Simulation summary

gas-phase reaction TiCp2Cl2 + H2 → TiCp2HCl + HCl
functional: transition-state theory on PBE0-D3(BJ)
remark: not checked against measurements
log10 of the rate per molecule in s⁻¹ at a co-reactant partial pressure of 100 Pa and 200 °C: -9.7
log10 of the rate per molecule in s⁻¹ at a co-reactant partial pressure of 100 Pa and 300 °C: -7.3
log10 of the rate per molecule in s⁻¹ at a co-reactant partial pressure of 100 Pa and 400 °C: -5.7

an O vacancy in amorphous Ga-Zn oxide (Ga:Zn = 2:1), 168-atom sample no. 6, Fermi level at the conduction band minimum, against ½O2
functional: HSE06 (relaxed in HSE06)
remark: a learned potential made the glass; not checked against measurements
defect formation energy at the lowest-energy site, q = +2: 3.93 eV

carborundum in No. 186, 4H polytype, in tension along [2-1-13], other stresses relaxed
functional: DFT-PBEsol
true stress σ at a tensile strain of 15%: 48.5 GPa
true stress σ at a tensile strain of 17.5%: 49.8 GPa
true stress σ at a tensile strain of 18.8%: 49.6 GPa
true stress σ at a tensile strain of 20%: 47.7 GPa

amorphous form of InGaZnO4, O atom (bonded to 1 In, 1 Ga and 1 Zn; 3.42 Å from the defect) at an O vacancy (charge +2; the missing O was bonded to 2 In and 2 Zn; nearest metals Zn at 2.1 Å, In at 2.3 Å, In at 2.4 Å, Zn at 2.6 Å and Ga at 3.2 Å)
functional: LAK on r2SCAN geometries
remark: such values missed their lab check; a learned potential made the glass
C_Q(¹⁷O): 4.55 MHz

cleavage of the WCl–F bond in gas-phase WFCl
functional: CCSD(T)//ωB97X-D3(BJ)
remark: not checked against measurements; includes a large, rough spin-orbit shift; a ground state's spin is unsure
D_0: 6.02 eV

2H-tungsten disulphide, boron in an interstitial position
functional: DD-RSH-CAM
remark: a lower state may be missing; a further charge may be stable; this method missed its lab check
maximum stable charge state: 1 e

pristine W(110), bis(ethylbenzene)molybdenum adsorbed on a full inhibitor layer of pyridine (bound by pyridine → C5H4N* + ½ H2; 4.7 per nm²), 1.48 nm² cell, gas at 10 Pa
functional: transition-state theory on rev-vdW-DF2//r2SCAN+rVV10
remark: not checked against measurements; a structure isn't fully relaxed; with estimated vibrations
log10 of the equilibrium fractional coverage by the intact molecule at 250 °C, ignoring reactions: -9.1

reaction Sc(Cp)* + H* → Sc* + CpH* on Sc/Si-terminated ScSi(010) (axes c < a < b)
functional: harmonic transition-state theory on rev-vdW-DF2
remark: this method missed its lab check on barriers; the program warned about an electronic state; the saddle is only one stage's, and another may be higher; DFT didn't follow the whole path
log₁₀(k1/s⁻¹), forward step, per site with θ = 1 for each adsorbed reactant, T = 200 °C: -10.4
log₁₀(k1/s⁻¹), forward step, per site with θ = 1 for each adsorbed reactant, T = 300 °C: -6.4
log₁₀(k1/s⁻¹), forward step, per site with θ = 1 for each adsorbed reactant, T = 400 °C: -3.5
log10 kb (s⁻¹ per site, unit coverages) at 300 °C: 9.7